Simulation summary

| crystal | theory | remark | result |
|---|---|---|---|
| isolated sulfur atom on freestanding graphene with a one-ring, six-atom nanopore whose 6 rim carbons are replaced by oxygen | RPBE-D3(0) on r²SCAN+rVV10 geometries | r2SCAN+rVV10 missed the one such barrier measured; partly strain, at r2SCAN+rVV10's lattice constant | TS energy for crossing the sheet (free-atom reference) 0.24 eV |
| one Mo atom on free-standing graphene with a divacancy whose 4 rim atoms each carry one H | r²SCAN+rVV10 | this method missed its lab check | ETS − E_free atom for penetration through the sheet 1.66 eV; energy change on moving one Mo atom from the bulk to the transition state for crossing the sheet 7.65 eV; energy relative to an adatom on the pristine sheet at the transition state for passing through 1.96 eV |